First-principles data

Task: estimate the HSE06 hybrid DFT result for cobalt incorporated on the zinc sublattice in wurtzite zinc monoxide in P63mc, no. 186 (charge +1, spin 2, about Cs symmetry, nucleus: Zn with 4 O at 1.96 to 2.03 Å, 3.23 Å from the atom with the most spin, mean of 2 alike) (remark: the isotropic part lacks core polarization).
Answer: isotropic ⁶⁷Zn hyperfine coupling a -0.39 MHz and axial ⁶⁷Zn hyperfine coupling b (A∥ = a + 2b) 0.20 MHz